{"formula": "Cu7 Mg1 V10", "sg": "No. 38", "xc": "r²SCAN", "G [GPa]": 56, "E-modulus [GPa]": 148}
{"formula": "Cu1 K1 Rh2 Se4", "sg": "No. 160", "xc": "r²SCAN+rVV10", "G [GPa]": 27, "E-modulus [GPa]": 73}